* Rb3H2I3 in #2: HSE06 calculated E_gap 4.83 eV
* Cs2GdTbTe4 in #164: r2SCAN+rVV10 total magnetic moment without the Tb 4f contribution 0.00 μB per formula unit
* FePaGe2O8 in I-4m2: HSE06 calculated E_gap 3.60 eV
* Mg2Pd4Pt2B in #139: r²SCAN calculated E_gap 0.00 eV
* LiPuO2(PO4) in #2: r2SCAN+U Pu 6d electron count per atom (filled states) 1.5, occupied Pu 6d band center relative to the valence band maximum -3.75 eV, Pu 5f electron count per atom (filled states) 4.8, occupied Pu 5f band center relative to the valence band maximum -1.84 eV, P 3p electron count per atom (filled states) 1.0, occupied P 3p band center relative to the valence band maximum -4.81 eV
* Mg2CuZn3 in #194: r²SCAN interband imaginary permittivity ε″ at 3 eV 9.7, interband imaginary permittivity ε″ at 5 eV 2.7
* CePu4O10 in I4/mmm: r2SCAN+U closest Pu–O contact distance 2.34 Å, closest Ce–O contact distance 2.35 Å
* ScAg8Zn4 in #139: r²SCAN ε′(633 nm) -15, imaginary part of the dielectric function at 633 nm 14
* CaAg4Zn2 in I4/mmm: r²SCAN L* value 89, CIE a* -1, CIELAB b* 4, chroma in the CIE L*a*b* colour space 4
* K4W2O6S2·3H2O in C2/c: r2SCAN + spin-orbit coupling r2SCAN-calculated gap including spin-orbit effects 4.22 eV
* Pb(PF6)F in #2: r2SCAN+rVV10 shifted to the HSE06 gap zero-frequency electronic refractive index 1.59, ion-clamped dielectric constant 2.54, real part of the complex refractive index at 589 nm 1.61, double refraction at long wavelengths 0.035, double refraction for 589 nm light 0.037, Abbe number 62
* CrRh3Ir6 in #11: r²SCAN Fermi-level density of states g(E_F) in the presence of SOC 0.92 per eV per atom, E_coh with spin-orbit coupling 5.85 eV/atom
* WMnFe in #74: r²SCAN smallest iron–iron separation d_min 2.36 Å, closest Mn–Fe contact distance 2.39 Å, closest W–Mn contact distance 2.78 Å
* Au6Zn3Ga in #11: r²SCAN calculated E_gap 0.00 eV
* Y2CClF in #156: r2SCAN+rVV10 carbon electric field gradient (V_zz) 0.16 ×10²¹ V/m², carbon electric field gradient (EFG) asymmetry parameter 0.00, chlorine electric field gradient (V_zz) 3.18 ×10²¹ V/m², chlorine electric field gradient (EFG) asymmetry parameter 0.00, absolute value of the nuclear quadrupole coupling constant of chlorine 6.29 MHz, highest NQR transition frequency for Cl 3.14 MHz
* LiMnS2 in #58: r²SCAN closest Mn–S contact distance 2.35 Å, closest Li–S contact distance 2.53 Å
* Mg3TeO6 in R3: r2SCAN shifted to the HSE06 gap zero-frequency electronic refractive index 1.77, ion-clamped dielectric constant 3.15, real part of the complex refractive index at 589 nm 1.80, double refraction at long wavelengths 0.007, double refraction for 589 nm light 0.007, Abbe number 49
* SrCaInSn in F-43m: r²SCAN Sr 4d projected DOS at the Fermi level (states/eV per Sr atom) 0.40, Ca 3d projected DOS at the Fermi level (states/eV per Ca atom) 0.35, In 5s projected DOS at the Fermi level (states/eV per In atom) 0.039, In 5p projected DOS at the Fermi level (states/eV per In atom) 1.04, Sn 5s projected DOS at the Fermi level (states/eV per Sn atom) 0.089, Sn 5p projected DOS at the Fermi level (states/eV per Sn atom) 0.31
* C7H5IO in #14: r2SCAN+rVV10 absolute value of the nuclear quadrupole coupling constant of iodine 1783 MHz, highest NQR transition frequency for I 533 MHz
* Pt6Cu2B in #225: r²SCAN average Bader volume of Pt 16.7 Å3, average Bader volume of Cu 10.8 Å3, average Bader volume of B 4.5 Å3
* Ti10Si3As3 in #189: r²SCAN As 4p electron count per atom (filled states) 3.8, occupied As 4p band center relative to the Fermi level -4.48 eV
* Ti5AuIn4 in #123: r²SCAN bulk modulus 105 GPa
* Mg3In2Sn3 in #5: r²SCAN plasma frequency 5.72 eV, Fermi-surface rms average of v_F 8.74 ×10⁵ m/s, bulk resistivity × electron mean free path 14.1 ×10⁻¹⁶ Ω m², lowest free-carrier plasma energy 4.73 eV, largest principal value of ω_p 6.38 eV, ρλ product along the best axis 11.9 ×10⁻¹⁶ Ω m²
* SrAg2SnSi in I4mm: r²SCAN incompressibility 66 GPa